Computed values

gaseous TeMe(SiH3), name: methyl(silyl)tellurium by G0W0@ωB97X-D3(BJ)//ωB97X-D3(BJ) (remark: not checked against measurements) => binding energy of occupied level 8 (counted from the highest, with levels of like energy grouped) 23.1 eV
zinc oxide (ZnO), S_O-S_O pair, charge +1, spin 1/2, about Cs symmetry, nucleus: Zn with 3 O at 1.93 to 1.94 Å and 1 S at 2.34 Å, 2.34 Å from the atom with the most spin, mean of 2 alike by HSE (remark: this charge is never the stable one) => quadrupole coupling eQVzz/h of ⁶⁷Zn 28.1 MHz, field-gradient asymmetry η 0.11, net spin on the atom (in its Voronoi cell) 0.039 electrons, net s spin on the atom (in its PAW sphere) -0.001 electrons, net p spin on the atom (in its PAW sphere) 0.012 electrons, net d spin on the atom (in its PAW sphere) 0.018 electrons
4H-silicon carbide, Ba_C, 4H polytype, hexagonal (h) C site, charge +2, 2 unpaired electrons, no free-carrier scattering, 1e20 defects/cm³, averaged over directions by r2SCAN + T-matrix and Boltzmann transport (remark: this method missed its lab check on dopants that give free carriers; the defect's scattering is probably a little low; leaves out scattering by the defect's spin or reorientation) => lattice thermal conductivity at 300 K (with only the defect's force-constant change) 199 W/(m K)
bixbyite In2O3 in Ia-3, Se on O's site, net spin 1 μB at charge +5 and 0 μB at charge +4 by HSE (remark: it has rearranged away from the named sites; one charge is never the lowest (negative U); an unsure charge correction; such values missed their lab check) => emission width at 0 K (electron capture at charge +5) 0.43 eV
amorphous Ga2O3, O atom (bonded to 3 Ga; 2.43 Å from the defect) at interstitial H (charge +1; as a hydroxyl; nearest metals Ga at 2.4 Å, Ga at 2.4 Å, Ga at 2.5 Å, Ga at 2.5 Å and Ga at 2.6 Å) by LAK on r2SCAN geometries (remark: such values missed their lab check; a learned potential made the glass) => quadrupole coupling C_Q of ¹⁷O 5.60 MHz
aluminum nitride (AlN), Sc_Al-N_i pair, charge 0, spin 1/2, about Cs symmetry, nucleus: N with 4 Al at 1.87 to 1.91 Å, 3.01 Å from the atom with the most spin, mean of 2 alike by r2SCAN on HSE06 geometries (remark: in a test radical the isotropic part was over 25% off the all-electron value) => isotropic ¹⁴N hyperfine coupling a 3.45 MHz, axial ¹⁴N hyperfine coupling b (A∥ = a + 2b) 0.81 MHz
amorphous Hf2Si2O5N2, one H2O molecule, at one cell's bottleneck, centred 1.18 Å from the nearest atom of the undisturbed glass, closest contact H to O 1.79 Å by transition-state theory on r2SCAN+rVV10 (remark: not checked against measurements; a learned potential made the glass; bonds of the glass change; may hold only below about 10^-5 Pa; for the intact gas, which may also react with the glass; the gas reacts beyond the saddle; uncertain by an order of magnitude or more; a real film may be far more permeable) => log10 of the permeability in mol/(m s Pa) (that cell's, dilute gas, 25 °C) -53.6
Al(CH3)2Cl adsorbed on Al-terminated RuAl(100) precovered with 2.5 Me-amd per nm², 1.61 nm² cell, Me-amd: N,N'-dimethylacetamidinate by rev-vdW-DF2 (remark: this method missed its lab check on clean surfaces) => adsorption energy (negative if bound) -1.41 eV